Computed values

crystal	space group	method	volume [Å³/atom]
Sc2WRu3	Cmmm	r2SCAN	15.8
K5NaH6	C2/m	r2SCAN	21.1